| Crystal | Symmetry | Case | Theory | Remark | Result |
|---|---|---|---|---|---|
| dielectric stack of HfO$_2$ on nitrided SiO$_2$ on the (001) surface of silicon | - | O atom (bonded to 2 Si at 1.62 to 1.71 Å with an angle of 148°; 1.7 Å from the defect's centre; at the Si/SiO2 interface at the channel's lower face) at a Si dangling bond (backed by two Si and one O) (charge -1; at the Si/SiO2 interface at the channel's lower face) in a stack | PBEsol ΔSCF on HSE06 geometries | atoms' shifts narrowly missed their lab check; one small model of the interface | O 1s BE shift vs. the same atom without the defect -0.93 eV; O 1s binding-energy shift excluding final-state screening, vs. the same atom with no defect -0.76 eV; final-state relaxation contribution to the O 1s BE shift vs. the same atom with no defect -0.17 eV |
| hydroxylated ($\bar{1}$11) face of monoclinic-phase HfO$_2$ bearing 2.3 terminal and 2.3 bridging OH groups per square nanometer | - | O atom (bonded to C, and to Hf of the surface) of intact adsorbed EtCOOH, surface coverage 0.76 nm⁻² | HSE06 ΔSCF on r2SCAN+rVV10 geometries | not checked against measurements; at best metastable, as a reacted form is lower | core-level O 1s binding-energy shift (relative to O bonded to C in gaseous EtCOOH) -0.63 eV |
| B3 AlAs | - | oxygen replacing arsenic, charge -1, atom: O with 3 Al at 1.84 to 1.98 Å, part of the defect | r2SCAN ΔSCF | such values missed their lab check | O 1s core-level binding energy shift relative to substitutional O on the As site in charge state +1 -1.30 eV; O 1s initial-state CLS vs. O_As (q = +1) -1.33 eV; final-state contribution to the O 1s core-level shift relative to O on the As site in charge state +1 0.03 eV |
| amorphous Al$_2$O$_3$ with an amorphous ZrO$_2$ overlayer | - | O atom (bonded to 3 Zr at 2.04 to 2.22 Å; 0.7 Å into the amorphous ZrO2 from the interface) in a stack | PBEsol ΔSCF on HSE06 geometries | atoms' shifts narrowly missed their lab check; one small model of the interface | O 1s CLS vs. mean BE inside a-ZrO$_2$ -0.02 eV; initial-state contribution to the O 1s core-level shift relative to the mean line inside the amorphous ZrO$_2$ -0.04 eV; total minus initial-state O 1s core-level shift (both relative to the mean line inside the amorphous ZrO$_2$) 0.02 eV |
| amorphous ternary oxide containing indium and zinc in a mole ratio of 1 to 5 | - | O atom (neighbours Zn at 2.01 Å (which has 4 O), Zn at 2.02 Å (4 O), In at 2.07 Å (4 O), Zn at 2.13 Å (5 O); 2.55 Å from the defect) at an O vacancy (charge 0; the missing O was bonded to 3 In and 2 Zn; nearest metals In at 1.5 Å, Zn at 2.2 Å, Zn at 2.3 Å, In at 2.6 Å and In at 2.6 Å) | HSE06 ΔSCF on r2SCAN geometries | not checked against measurements; a learned potential made the glass | O 1s binding energy relative to the average for oxygen in the defect-free film 0.32 eV |
| a-InGaZnO$_4$ at a low density of 5.24 g/cm³ | - | O atom (neighbours Ga at 1.84 Å (which has 4 O), In at 2.08 Å (5 O), In at 2.18 Å (5 O)), undefected host, quenched structure no. 6 | r2SCAN ΔSCF | not checked against measurements; a learned potential made the glass | O 1s binding energy relative to the average for oxygen in the defect-free film 0.37 eV |
| bare RuAl(110) | - | O atom (bonded to 2 Al and 2 Ru of the surface; one of 2 alike) of reacted O2 (split into 2 × O (on Al and Ru)), coverage 1.00 per nm² | r2SCAN ΔSCF on r2SCAN+rVV10 geometries | not checked against measurements; other products may be lower | O 1s binding energy shift relative to O bonded to 2 H in gas-phase H$_2$O, with the work function of the adsorbate-free surface added -5.44 eV; initial-state (IS) shift of the O 1s core-electron binding energy from that of O attached to 2 H in gaseous H$_2$O, corrected by adding the adsorbate-free surface's work function 0.30 eV; final-state (FS) term of the O 1s CLS (ref. O bound to 2 H in H$_2$O gas, adsorbate-free surface WF added) -5.74 eV |
| amorphous In-Ga-Zn oxide (In:Ga:Zn = 2:2:1) | - | O atom (neighbours Ga at 1.83 Å (which has 4 O), In at 2.03 Å (5 O), In at 2.26 Å (5 O); 2.41 Å from the defect) at interstitial H (charge -1; as H on metal; nearest metals Ga at 1.8 Å, In at 1.9 Å, Ga at 2.8 Å, In at 3.1 Å and In at 3.3 Å) | HSE06 ΔSCF on r2SCAN geometries | not checked against measurements; a learned potential made the glass; usually not the lowest form at this charge; without the cell's charged background, about 0.2 eV higher per unit of positive charge | O 1s binding energy relative to the average for oxygen in the defect-free film -0.93 eV |
| hafnium zirconium oxide (HfZrO$_4$) | Pc | magnesium replacing hafnium, polar orthorhombic phase, Hf and Zr in alternate (001) planes, charge -2, atom: O with 2 Zr at 2.07 to 2.21 Å, 1 Hf at 2.15 Å and 1 Mg at 2.29 Å, 2.3 Å from the defect | PBEsol ΔSCF on r2SCAN geometries | such values missed their lab check | oxygen 1s core-electron binding energy minus its value at the same site in the defect-free lattice -0.76 eV; O 1s core-level binding energy shift relative to the average over O sites in the perfect crystal -0.53 eV |
| a-Al$_2$O$_3$/1L-MoS$_2$ heterostructure | - | O atom (bonded to 2 Al at 1.71 to 1.87 Å with an angle of 90°; 0.0 Å from the defect's centre; 1.3 Å into the amorphous Al2O3 from the interface) at an O dangling bond (backed by one Al) (charge -1; 1.3 Å into the amorphous Al2O3 from the interface) in a stack | r2SCAN ΔSCF on HSE06+D3(BJ) geometries | atoms' shifts narrowly missed their lab check; one small model of the interface | O 1s BE shift vs. the same atom without the defect -3.27 eV |
| amorphous ternary oxide containing indium and zinc in a mole ratio of 2 to 1 | - | hydroxyl's O at interstitial H (charge +1) | r2SCAN ΔSCF | a learned potential made the glass; without the cell's charged background, about 0.2 eV higher per unit of positive charge; some sites include a lasting rearrangement of the glass | O 1s BE shift vs. the defect-free film's O mean (average of 8 sites) 1.52 eV; E$_b$(O 1s, lowest of 8 sites) − E$_b$(O 1s, defect-free film mean) 0.94 eV; O 1s BE shift vs. the defect-free film's O mean (highest of 8 sites) 2.26 eV |
| a-InGaZnO (In:Ga:Zn = 10:1:1) | - | O atom (neighbours In at 2.19 Å (which has 6 O), In at 2.20 Å (5 O), In at 2.25 Å (6 O)), undefected host, quenched structure no. 4 | LAK ΔSCF on r2SCAN geometries | not checked against measurements; a learned potential made the glass | O 1s binding energy relative to the average for oxygen in the defect-free film -0.17 eV |
| hexagonal La$_2$O$_3$ with a bare (0001) surface | - | surface O atom (bonded to 2 La, and to Hf of the adsorbate; 1.1 Å above the adsorbate-free surface's top heavy atom) beside the adsorbed product of the step Hf(NMe2)4 → Hf(NMe2)3* + NMe2*, surface coverage 0.83 nm⁻² | r2SCAN ΔSCF on r2SCAN+rVV10 geometries | its lab check passed, but had no case like this; the substrate's O line converged slowly; the product may have lower forms; a little less sure, as it converged slowly | E$_B$(O 1s) − E$_B$(substrate O 1s) 0.18 eV; final-state contribution to the O 1s core-level shift relative to the substrate peak 0.24 eV |
| Si(100)-(2×1), with one NH2 and one H on each dimer, and every NH2 on the same side of the row | - | O atom (in C2H4O2; bonded to H and C) of reacted acetic acid (inserted into a surface Si-Si bond), coverage 0.85 per nm² | HSE06 ΔSCF on r2SCAN+rVV10 geometries | not checked against measurements; other products may be lower | O 1s binding energy shift relative to O bonded to H and C in gas-phase AcOH -3.29 eV |
| bare Ir(111) | - | O atom (in C6H5CoO; bonded to C) of the adsorbed product of the step CoCp(CO)2 → Co(C5H5)(CO)* + CO*, coverage 0.98 per nm² | PBEsol ΔSCF on r2SCAN+rVV10 geometries | not checked against measurements; the product may have lower forms | core-level O 1s binding-energy shift (relative to O bonded to C in gaseous CoCp(CO)2, after adding the adsorbate-free surface's work function) -2.44 eV |
| anatase TiO2 | I41/amd | vanadium (V, which isn't a vacancy) on Ti's site, charge +1, atom: O with 1 V at 1.79 Å and 2 Ti at 2.04 to 2.09 Å, 1.8 Å from the defect | PBEsol ΔSCF on r2SCAN geometries | such values missed their lab check | O 1s core-level shift relative to the perfect crystal 0.21 eV |
| a-InGaZnO (In:Ga:Zn = 3:1:2) | - | O atom (of a hydroxyl; neighbours Zn at 1.97 Å (which has 5 O), In at 2.31 Å (5 O), In at 2.34 Å (5 O); H at 0.998 Å; 1.0 Å from the defect) at interstitial H (charge +1; as a hydroxyl; nearest metals Zn at 2.3 Å, Zn at 2.3 Å, In at 2.6 Å, In at 2.9 Å and In at 3.0 Å) | LAK ΔSCF on r2SCAN geometries | a learned potential made the glass; without the cell's charged background, about 0.2 eV higher per unit of positive charge | O 1s binding energy relative to the average for oxygen in the defect-free film 1.61 eV |
| a-InGaZnO (In:Ga:Zn = 2:3:1) | - | O atom (neighbours Ga at 1.85 Å (which has 4 O), In at 2.09 Å (5 O), In at 2.17 Å (5 O); 2.74 Å from the defect) at an O vacancy holding one H (charge -1; as H on metal; the missing O was bonded to 2 In, 1 Ga and 1 Zn; nearest metals In at 1.5 Å, In at 1.8 Å, In at 2.6 Å, In at 2.8 Å and Ga at 3.4 Å) | HSE06 ΔSCF on r2SCAN geometries | not checked against measurements; a learned potential made the glass; metals trap two of the electrons, and in HSE06 such forms are almost never as stable as charge +1; without the cell's charged background, about 0.2 eV higher per unit of positive charge | O 1s binding energy relative to the average for oxygen in the defect-free film 0.35 eV |
| SiO$_2$/Si$_{0.75}$Ge$_{0.25}$(001) strained to Si | - | O atom (bonded to 2 Si at 1.61 to 1.67 Å with an angle of 137°; 2.8 Å from the defect's centre; 0.7 Å into the amorphous SiO2 from the interface) at interstitial H (charge -1; 3.3 Å into the amorphous SiO2 from the interface) in a stack | HSE06 ΔSCF | atoms' shifts narrowly missed their lab check; one small model of the interface; the alloy is an ordered stand-in; a bond of the stack has broken | oxygen 1s binding energy minus its average over the interior of the amorphous SiO$_2$ lacking the defect -1.63 eV |
| alpha-quartz SiO$_2$ | - | zirconium replacing silicon, charge 0, atom: O with 2 Si at 1.62 to 1.63 Å, 3.4 Å from the defect | r2SCAN ΔSCF | such values missed their lab check | O 1s core-level shift relative to the perfect crystal 0.10 eV; O 1s initial-state CLS vs. defect-free bulk 0.18 eV; final-state term of the O 1s CLS (referenced to the defect-free bulk) -0.08 eV |
| amorphous Al$_2$O$_3$ with an amorphous HfO$_2$ overlayer | - | O atom (bonded to 3 Hf at 2.04 to 2.36 Å; 4.7 Å from the defect's centre; 3.3 Å into the amorphous HfO2 from the interface) at an O vacancy (charge 0; 4.1 Å into the amorphous HfO2 from the interface) in a stack | PBEsol ΔSCF on HSE06 geometries | atoms' shifts narrowly missed their lab check; one small model of the interface | oxygen 1s binding energy minus its average over the interior of the amorphous HfO$_2$ lacking the defect -0.35 eV; initial-state (IS) core-level shift ΔE$_{IS}$ of O 1s, with the mean binding energy inside the defect-free amorphous HfO$_2$ taken as zero -0.23 eV; O 1s CLS, screening part (ref. mean line inside defect-free a-HfO$_2$) -0.12 eV |
| am-In$_2$O$_3$ | - | O atom (of a hydroxyl; neighbours In at 2.31 Å (which has 6 O), In at 2.32 Å (6 O), In at 2.49 Å (6 O); H at 0.970 Å; 0.97 Å from the defect) at interstitial H (charge -1; as a hydroxyl; nearest metals In at 2.6 Å, In at 2.7 Å, In at 2.7 Å, In at 2.8 Å and In at 2.9 Å) | HSE06 ΔSCF on r2SCAN geometries | a learned potential made the glass; it may ionize in a larger cell; metals trap two of the electrons, and in HSE06 such forms are almost never as stable as charge +1; without the cell's charged background, about 0.2 eV higher per unit of positive charge | O 1s binding energy relative to the average for oxygen in the defect-free film 1.30 eV |
| bare Mo(110) slab | - | O atom (bonded to H and C, and to 2 Mo of the surface) of intact adsorbed EtOH, surface coverage 0.89 nm⁻² | r2SCAN ΔSCF on r2SCAN+rVV10 geometries | not checked against measurements | core-level O 1s binding-energy shift (relative to O bonded to H and C in gaseous EtOH, after adding the adsorbate-free surface's work function) -0.33 eV; initial-state part of the O 1s shift (relative to O bonded to H and C in gaseous EtOH, after adding the adsorbate-free surface's work function) 3.38 eV; final-state (screening) part of the O 1s shift (relative to O bonded to H and C in gaseous EtOH, after adding the adsorbate-free surface's work function) -3.71 eV |
| ZrO$_2$ on Si(001) with an interfacial SiO$_2$ layer | - | O atom (bonded to 1 Si at 1.60 Å and 2 Zr at 2.09 to 2.25 Å; 0.2 Å into the amorphous ZrO2 from the SiO2/ZrO2 interface nearest the channel's lower face) in a stack | HSE06 ΔSCF | atoms' shifts narrowly missed their lab check; one small model of the interface; includes this model's interface dipole | ΔBE(O 1s) vs. the interior mean of the a-SiO$_2$ on the channel's top surface -0.62 eV |
| bare TiN(100) | - | O atom (bonded to 2 H, and to Ti of the surface) of intact adsorbed H2O, coverage 0.86 per nm² | PBEsol ΔSCF on r2SCAN+rVV10 geometries | not checked against measurements | O 1s binding energy shift relative to O bonded to 2 H in gas-phase H$_2$O, with the work function of the adsorbate-free surface added -2.91 eV |
| (2×1)-reconstructed Si$_{0.5}$Ge$_{0.5}$(100) with each dimer atom capped by a single H | - | O atom (in CH3O2; bonded to H and C) of reacted HCOOH (turned into CH3O2 (with H from the slab, on Si)), surface coverage 0.82 nm⁻² | PBEsol ΔSCF on r2SCAN+rVV10 geometries | not checked against measurements; one random arrangement of the alloy; other products may be lower | O 1s binding energy shift relative to O bonded to H and C in gas-phase HCOOH -3.36 eV |
| amorphous Al$_2$O$_3$ on ($\bar{2}$01) β-Ga$_2$O$_3$ | - | mean line of the regular O atoms inside the amorphous Al2O3 in a stack | HSE06 ΔSCF | one small model of the interface; the glass has partly ordered; includes this model's interface dipole | O 1s core-level shift (CLS) referenced to the mean binding energy within the β-phase Ga$_2$O$_3$ 0.06 eV |
| amorphous HfO$_2$ layer contacted on both sides by W(110) | - | O atom (bonded to 1 W at 1.98 Å and 3 Hf at 2.16 to 2.55 Å; 2.2 Å into the amorphous HfO2 from the electrode's outer plane) in a stack | PBEsol ΔSCF on r2SCAN geometries | atoms' shifts narrowly missed their lab check; one small model of the interface; the stack has a lower, rebuilt form; the shift's zero is unsure by a few tenths of an eV | O 1s CLS vs. mean BE in a-HfO$_2$ at 3–5.5 Å from the metal -0.03 eV; initial-state O 1s binding-energy shift, referenced to the average in the a-HfO$_2$ at 3–5.5 Å from the metal 0.34 eV; final-state term of ΔE$_B$(O 1s) relative to the mean line 3–5.5 Å from the metal in a-HfO$_2$ -0.37 eV |
| a-InGaZnO (In:Ga:Zn = 4:2:3) | - | O atom (neighbours In at 2.06 Å (which has 5 O), In at 2.17 Å (6 O), Zn at 2.17 Å (5 O), In at 2.18 Å (6 O)), undefected host, quenched structure no. 6 | HSE06 ΔSCF on r2SCAN geometries | not checked against measurements; a learned potential made the glass | O 1s binding energy relative to the average for oxygen in the defect-free film -0.13 eV |
| a-InGaZnO (In:Ga:Zn = 2:1:3) | - | O atom (neighbours Zn at 1.96 Å (which has 4 O), In at 2.17 Å (6 O), In at 2.20 Å (6 O), In at 2.22 Å (6 O)), undefected host, quenched structure no. 1 | HSE06 ΔSCF on r2SCAN geometries | not checked against measurements; a learned potential made the glass | O 1s binding energy relative to the average for oxygen in the defect-free film 0.21 eV |
| amorphous Al2O3 on amorphous SiO2 | - | O atom (bonded to 1 H at 0.97 Å and 2 Al at 1.86 Å; bonded to the added H; 3.1 Å into the amorphous Al2O3 from the interface) at interstitial H (charge +1; 4.0 Å into the amorphous Al2O3 from the interface) in a stack | HSE06 ΔSCF | atoms' shifts narrowly missed their lab check; one small model of the interface | O 1s BE shift vs. the same atom without the defect 3.80 eV |
| amorphous In-Ga-Zn oxide (In:Ga:Zn = 1:2:1) | - | random atom, defect-free | LAK ΔSCF on r2SCAN geometries | not checked against measurements; a learned potential made the glass | O 1s BE shift vs. the defect-free film's O mean (highest of 32 sites) 0.93 eV; 1σ of the O 1s CLS (N = 32 sites) 0.44 eV; ΔBE(O 1s) vs. the defect-free film's O mean, avg. of the 3 sites bonded to 2 Ga + 1 Zn 0.04 eV; ΔBE(O 1s) vs. the defect-free film's O mean, avg. of the 4 sites bonded to 2 In + 1 Ga -0.30 eV; O 1s core-level shift (CLS) averaged over the 4 sites with 2 In, 1 Ga and 1 Zn as bonded neighbours, referenced to the mean O binding energy in the defect-free film -0.03 eV; ΔBE(O 1s) vs. the defect-free film's O mean, avg. of the 5 sites bonded to 1 In + 2 Ga 0.30 eV |